DFT results

formula  space group  method  states at Fermi level with spin-orbit coupling [per eV per atom]
La2Ru2Sn2C  C2/m  r²SCAN  0.54